DFT results

Compound & Space group & System & Functional & Remark & Result \\
\hline
Ba2ScBiPb2O9 & Cmmm & on the lattice of Ba2ScBiTi2O9 & HSE06 hybrid DFT & - & calculated smallest valence-to-conduction band gap at the same k-point 3.357 eV \\
MgY2SiN4 & I-42m & - & DSH & - & calculated smallest valence-to-conduction band gap at the same k-point 3.494 eV \\
cyclohexasulfur (S) & - & at 4 GPa & r2SCAN+D3(BJ) & - & calculated smallest valence-to-conduction band gap at the same k-point 2.020 eV \\
Ga4B3N6P & R3m & - & HSE06 hybrid DFT & - & calculated smallest valence-to-conduction band gap at the same k-point 1.985 eV \\
scheelite-type HfGeO4 & - & +1.2% biaxial strain in the (110) plane & HSE06 hybrid DFT & - & calculated smallest valence-to-conduction band gap at the same k-point 6.200 eV; median of the energy distribution of optical transitions 11.40 eV \\
Bi2LaAlO6 & P4/mmm & - & HSE06 hybrid DFT & doubtful & calculated smallest valence-to-conduction band gap at the same k-point 0.470 eV \\
B2Al5P7 & R3m & at 4 GPa & HSE06 hybrid DFT & - & calculated smallest valence-to-conduction band gap at the same k-point 2.126 eV \\
C16H20S2 & P-1 & at 4 GPa & HSE06+D3(BJ) & - & calculated smallest valence-to-conduction band gap at the same k-point 3.087 eV \\